DFT results

PBEsol run on hexagonal Gd2O3 (space group P-3m1), +3.38% shear strain between [1-100] and [0001] finished: magnetic moment = 2.80 μB per atom
PBEsol run on Ta₂P₃ (space group P-6m2, no. 187) finished: density of states within about 0.2 eV of the Fermi level = 0.506 states/eV per atom, shear modulus (Hill average) = 86.17 GPa, Young's modulus (Hill average) = 219.5 GPa, elastic constant C11 = 215.9 GPa, elastic constant C12 = 75.96 GPa, elastic constant C13 = 143.8 GPa
PBEsol run on BaPtWO₆ (space group P312, no. 149) finished: static dielectric constant = 14.8
MACE-MPA-0 (machine-learned potential) run on Ti₂N (dititanium nitride) (space group P-3m1, no. 164) (remark: without LO-TO splitting) finished: highest zone-center phonon = 496 cm⁻¹